{"compound": "wurtzite GaN", "space_group": "P6₃mc", "system": "manganese dopant on a gallium site (MnGa), charge -1, spin 5/2, about C3v symmetry, nucleus: Ga with 4 N at 1.91 to 1.97 Å, 3.18 Å from the atom with the most spin, mean of 3 alike", "method": "r2SCAN on HSE06 geometries", "CQ(⁶⁹Ga) [MHz]": -11.9, "net unpaired spin inside the atomic Voronoi polyhedron [electrons]": 0.009}